crystal & system & method & e²qQ/h for ⁶⁹Ga [MHz] & Voronoi spin population of the atom [electrons] \\
\hline
alpha-GaN & pair made of substitutional iron on the gallium site and fluorine in an interstitial position, charge -1, spin 5/2, about Cs symmetry, nucleus: Ga with 4 N at 1.90 to 1.96 Å, 3.2 Å from the atom with the most spin, mean of 2 alike & PBEsol on HSE06 geometries & -9.07 & 0.012 \\